{"compound": "ScWMo2", "space_group": "Fm-3m", "method": "r2SCAN", "cell volume per atom [Å3/atom]": 16}